## Ag in Fm-3m, #225, Cl–vacancy complex, equilibrated vacancies, P_HCl = P_H2 = 1 bar, provided no compound phase forms
r2SCAN results
remark: not checked against measurements
log₁₀ solubility of Cl (Cl/host atomic ratio) at 100 °C: -16.8
log₁₀ solubility of Cl (Cl/host atomic ratio) at 400 °C: -11.1
log₁₀ solubility of Cl (Cl/host atomic ratio) at 800 °C: -8.3